LDA gives Li2NiIn in F-43m a density of states N(E) averaged over approximately EF ± 0.4 eV of 0.433 states/eV per atom.